Calculated properties

When the etch step (*O)3Si(OH) + HF(g) → (*O)2SiF(OH) + *OH (HF breaking the Si-O back bond) on α-quartz SiO2(10-10) surface with 7.6 vicinal Si-OH groups per nm² (cell area 1.31 nm²) is calculated with HSE06-D3(BJ)//r2SCAN+rVV10 with a CCSD(T) cluster correction (remark: r2SCAN+rVV10 missed its lab check on barriers), the activation barrier (from the adsorbed state) is 2.18 eV and the transition-state energy (relative to the separated reactants) is 1.55 eV.
When the etch step (*Ge)(*GeH)2Ge(NH2) + HF(g) → (*Ge)(*GeH)GeF(NH2) + *GeH2 (HF breaking the Ge-Ge chain bond) on Ge(110) with a monolayer of H (one on each outermost Ge atom) (cell area 1.36 nm²) is calculated with RPBE//r2SCAN+rVV10 (remark: r2SCAN+rVV10 missed its lab check on barriers), the activation barrier (from the adsorbed state) is 2.42 eV, the transition-state energy (relative to the separated reactants) is 2.00 eV and the reverse barrier is 0.72 eV.
We ran RPBE//r2SCAN+rVV10 on the reaction SiCl3* → SiCl2* + Cl* (further dissociation; following Si2Cl6 → SiCl3* + SiCl3*; the grafted Si is bonded to one Si of the surface; SiCl3 = trichlorosilyl) on adsorbate-free Si(100) reconstructed p(2×2) with buckled dimers (1.18 nm² supercell) (remark: not checked against measurements; the path was followed in a higher electronic state) and found that its activation barrier is 0.73 eV and its reverse barrier is 1.10 eV.